Computed values

Formula & Space group & System & Functional & Result & experiment \\
\hline
CoTaSb(110) surface & F-43m & 4.2 Å film & PET-OMat-S (machine-learned potential) & surface energy 1.16 J/m2 & - \\
2H-WTe2 & P63/mmc & - & rev-vdW-DF2 & lattice constant a 3.549 Å; lattice constant c 14.12 Å; density 9.465 g/cm³; mean distance to the nearest neighbour 2.743 Å; mean spacing of the layers 7.059 Å & WTe2 (Pmn21): density 9.43 g/cm³ \\
ordered Sn0.5Si0.5O2(010) surface & Cmmm & 12.9 Å film & HSE06@PBE & electron affinity 5.34 eV & - \\
InAl3AsPSb2 & Pmm2 & - & GGA-PBE & hole mass (harmonic mean over directions) 0.151 m_e; shear modulus (Hill average) 31.42 GPa; Young's modulus (Hill average) 79.30 GPa; highest zone-centre vibration of the computed cell 371.8 cm⁻¹; energy of mixing from InAl3As2Sb2 and InAl3P2Sb2 in the Pmm2 structure 0.174 meV/atom; Poisson's ratio (Hill average) 0.262 & - \\
HgCd4Te2Se3 & Cm & - & r²SCAN & mean electron mass 0.06 m_e & - \\
aluminium antimonide (AlSb) & F-43m & (110) slab, 8.8 Å film & DFT-LDA & electron affinity 4.25 eV & electron affinity 3.65 eV (single crystal, (110) face, photoelectric threshold minus gap) \\
AlGa2In3N6 & P3m1 & - & PBE0 & calculated widest gap near the Fermi level 1.912 eV; calculated gap between filled and empty levels 1.912 eV & - \\
InCuAgPd(11-20) surface & P3m1 & 6.1 Å film & PW91 & work function 4.03 eV & - \\